Crystal; Space group; Theory; Remark; ΔE_f [eV per atom]
Ti2AuNi3Al2; P-4m2; PBEsol; -; -0.57
tetragonal Au2CuSbSe4; I-42m; PBEsol+D3; doubtful: it includes the strain energy of another functional's geometry; 0.04